Computed values

H/Si(100)-(2×1) at 1 ML coverage (one H on each dimerized Si), band of the antisymmetric deformation of CH3 bonded to C (mixed with the scissor of CH2 bonded to C and N; 15 modes per cell) at the reacting site after the step Si-H* + Hf(NEt2)4 → Si-Hf(NEt2)3* + HNEt2, slab model with a cell area of 1.2 nm² / r2SCAN+rVV10 (remark: not checked against measurements; the product may have lower forms) / absolute IR intensity A per cell (E-field perpendicular to the surface): 20 km/mol
a-SiO2 (4.1 OH/nm²), band of the bend of OH bonded to Si (the higher in wavenumber of 2 such; one mode per cell) at the reacting site after the step O-H* + SiMe3(OMe) → O-SiMe2(OMe)* + CH4, slab model with a cell area of 1.5 nm² / r2SCAN+rVV10 (remark: not checked against measurements; one small patch, and a learned potential made the glass; the product may have lower forms) / absolute IR intensity A per cell (E-field perpendicular to the surface): 55 km/mol
bare Ru(0001), band of the bend of CH bonded to two C and O (2 modes per cell) at the reacting site after the step AlMe2(OiPr) → AlMe(OiPr)* + Me*, 1.0 nm² cell / r2SCAN+rVV10 (remark: not checked against measurements; the product may have lower forms) / absolute IR intensity A per cell (E-field perpendicular to the surface): 3.4 km/mol
β-Si3N4(0001) with 6.0 NH2 and 6.0 NH per nm², band of the symmetric N-H stretch of weakly hydrogen-bonded NH2 bonded to Si (2 modes per cell) at the reacting site after the step N-H* + SiPh(OMe)3 → N-SiPh(OMe)2* + MeOH, 1.5 nm² cell / r2SCAN+rVV10 (remark: not checked against measurements; the product may have lower forms) / absolute IR intensity A per cell (E-field perpendicular to the surface): 14 km/mol
hydroxylated α-Al2O3(0001), with 15.3 bridging OH per nm², band of the bend of OH bonded to two Al and Ru (mixed with the bend of OH bonded to two Al; the highest in wavenumber of 3 such; one mode per cell) at the reacting site after the step O-H* + RuCp2 → O-Ru(C5H5)* + CpH, 1.4 nm² cell / DFT-PBEsol (remark: not checked against measurements; the product may have lower forms; rough, from few k-points) / infrared band strength per cell, summed over the two in-plane axes: 510 km/mol
a-HfO2 (6.7 OH/nm²), band of the O-H stretch of hydrogen-bonded OH bonded to two Hf (the lower in wavenumber of 2 such; one mode per cell) at the reacting site after the step O-H* + O-HfCl3* → (O)2HfCl2* + HCl (earlier: HfCl4 binds at O-H and loses Cl as HCl), slab model with a cell area of 1.2 nm² / DFT-PBEsol (remark: not checked against measurements; one small patch, and a learned potential made the glass; the product may have lower forms) / absolute IR intensity A per cell (E-field perpendicular to the surface): 34 km/mol
amorphous InGaZnO4 with 6.9 OH per nm², band of the symmetric C-H stretch of CH2 bonded to C and N (2 modes per cell) at the reacting site before the step O-H* + O-SiH2(NEt2)* → (O)2SiH2* + HNEt2 (earlier: SiH2(NEt2)2 binds at O-H and loses NEt2 as HNEt2), 1.2 nm² cell / rev-vdW-DF2 (remark: not checked against measurements; one small patch, and a learned potential made the glass) / absolute IR intensity A per cell (E-field perpendicular to the surface): 27 km/mol